cubic lanthanum antimonide (100) with an orthorhombic chromium monoboride (010) overlayer; r2SCAN+rVV10; interface separation energy 2.41 J m-2; d_min (film–substrate) 2.41 Å; junction contact potential 0.301 eV
Fm-3m SrF2(111) on Fm-3m SrO(100); r2SCAN+rVV10; interface separation energy 0.653 J m-2; d_min (film–substrate) 2.48 Å; interface dipole (ID) 0.581 eV
columbite-type magnesium niobate (100) with an α-Li2O(111) overlayer; r2SCAN+rVV10; interface separation energy 1.77 J m-2; d_min (film–substrate) 1.82 Å; interface dipole (ID) 0.0196 eV
sulvanite-type copper tantalum telluride (110) with a hexagonal Ti2InN(0001) overlayer; r2SCAN+rVV10 (remark: this method failed a lab check: work of separation); interface separation energy 2.35 J m-2
F-43m BeTe(100) on I4/mmm Sr2TiO4(001), fit 2; r2SCAN+rVV10; interface separation energy 1.74 J m-2; d_min (film–substrate) 1.50 Å; interface dipole (ID) 4.08 eV
tetragonal silver pertechnetate (001) with a monoclinic bismuth vanadate (010) overlayer; r2SCAN+rVV10; interface separation energy 0.974 J m-2; d_min (film–substrate) 2.48 Å; interface dipole (ID) 0.0985 eV
cubic barium stannate (100) with a hexagonal potassium phosphide (0001) overlayer; r2SCAN+rVV10; interface separation energy 1.63 J m-2; d_min (film–substrate) 2.61 Å; interface dipole (ID) -2.89 eV
cubic indium phosphide (111)B with a trigonal praseodymium oxysulfide (0001) overlayer; r2SCAN+rVV10; interface separation energy 0.967 J m-2; d_min (film–substrate) 2.01 Å; interface dipole (ID) -0.212 eV
P41212 MgAs4(101) on Pm-3m SrTiO3(100); r2SCAN+rVV10; interface separation energy 0.948 J m-2; d_min (film–substrate) 2.00 Å; interface dipole (ID) 0.631 eV
chalcopyrite silver aluminum telluride (110) with a tetragonal zirconium dihydride (101) overlayer, coincidence cell 2; r2SCAN+rVV10 (remark: this method failed a lab check: work of separation); interface separation energy 0.938 J m-2
tetragonal Ba2OTe(001) with a face-centered cubic platinum(100) overlayer; r2SCAN+rVV10 (remark: this method failed a lab check: work of separation); interface separation energy 1.52 J m-2
cubic zirconium nitride (100) with a tetragonal tungsten monoboride (001) overlayer; r2SCAN+rVV10; interface separation energy 3.77 J m-2; d_min (film–substrate) 2.23 Å; junction contact potential 2.46 eV
cubic cadmium sulfide (100) with a tetragonal strontium orthotitanate (001) overlayer; r2SCAN+rVV10; interface separation energy 0.829 J m-2; d_min (film–substrate) 2.16 Å; interface dipole (ID) -2.22 eV
cubic silicon(100) with a tetragonal copper gallium diselenide (110) overlayer, coincidence cell 3; r2SCAN+rVV10; interface separation energy 1.20 J m-2; d_min (film–substrate) 2.30 Å; interface dipole (ID) 0.0974 eV
cubic lithium chloride (100) with an orthorhombic perovskite calcium manganite (010) overlayer; r2SCAN+rVV10; interface separation energy 1.36 J m-2; d_min (film–substrate) 1.96 Å; interface dipole (ID) 0.279 eV
cubic niobium carbide (100) with a cubic LaZn(110) overlayer; r2SCAN+rVV10; interface separation energy 2.22 J m-2; d_min (film–substrate) 2.08 Å; junction contact potential -0.649 eV
B3 beryllium telluride (110) with a hexagonal dihafnium sulfide (10-10) overlayer; r2SCAN+rVV10 (remark: this method failed a lab check: work of separation); interface separation energy 0.724 J m-2
hexagonal zinc sulfide (10-10) [4H polytype] with an orthorhombic Y3TaO7(110) overlayer; r2SCAN+rVV10; interface separation energy 1.00 J m-2; d_min (film–substrate) 1.94 Å; interface dipole (ID) -1.02 eV
anosovite-type tantalum(V) nitride (001) with a cubic rubidium fluoride (100) overlayer; r2SCAN+rVV10; interface separation energy 0.978 J m-2; d_min (film–substrate) 2.07 Å; interface dipole (ID) -2.13 eV
Cmc21 K2Se3(010) on R-3m NaLuS2(10-14), fit 2; r2SCAN+rVV10; interface separation energy 0.487 J m-2; d_min (film–substrate) 2.97 Å; interface dipole (ID) -1.25 eV
cubic silicon(110) with an orthorhombic disilicon dinitride oxide (110) overlayer, coincidence cell 2; r2SCAN+rVV10; interface separation energy 1.72 J m-2; d_min (film–substrate) 1.77 Å; interface dipole (ID) -0.181 eV
cubic indium phosphide (110) with a tetragonal zinc phosphide (100) overlayer, coincidence cell 2; r2SCAN+rVV10; interface separation energy 1.49 J m-2; d_min (film–substrate) 2.26 Å; interface dipole (ID) -0.0148 eV
cubic barium stannate (100) with a tetragonal HgCdTe2(001) [zincblende (100)] overlayer; r2SCAN+rVV10; interface separation energy 0.507 J m-2; d_min (film–substrate) 2.20 Å; interface dipole (ID) 0.335 eV
tetragonal InGaAs2(112) [zincblende (110)] with a cubic indium antimonide (110) overlayer; r2SCAN+rVV10; interface separation energy 0.639 J m-2; d_min (film–substrate) 2.66 Å; interface dipole (ID) -0.139 eV
tetragonal tin dioxide (101) with an orthorhombic magnesium orthosilicate (100) overlayer; r2SCAN+rVV10; interface separation energy 1.95 J m-2; d_min (film–substrate) 1.97 Å; interface dipole (ID) -2.79 eV
layered lithium niobite (0001) with an orthorhombic zinc silicon nitride (120) overlayer; r2SCAN+rVV10; interface separation energy 1.41 J m-2; d_min (film–substrate) 2.05 Å; interface dipole (ID) 2.03 eV
R-3m As(0001) on Fm-3m Pd(111); r2SCAN+rVV10; interface separation energy 2.20 J m-2; d_min (film–substrate) 2.34 Å; junction contact potential -0.915 eV
bilayer Zr2PTe2; r2SCAN+rVV10 (remark: this method failed a lab check: work of separation); separation work 0.364 J m-2
Cmmm Nb5B6(010) on I4/mcm Ta2B(101); r2SCAN+rVV10; interface separation energy 4.52 J m-2; d_min (film–substrate) 1.87 Å; junction contact potential 0.139 eV
cubic SiGe(110) with a cubic gallium arsenide (110) overlayer, coincidence cell 2; r2SCAN+rVV10; interface separation energy 1.63 J m-2; d_min (film–substrate) 2.40 Å; interface dipole (ID) -0.278 eV
Fd-3m Gd2Ti2O7(110) on Cc Cu2SiS3(010); r2SCAN+rVV10; interface separation energy 0.968 J m-2; d_min (film–substrate) 1.63 Å; interface dipole (ID) -1.74 eV
P63/mmc MoTe2(0001) on P312 SrGeTeO6(0001); r2SCAN+rVV10; interface separation energy 0.321 J m-2; d_min (film–substrate) 3.32 Å; interface dipole (ID) 0.489 eV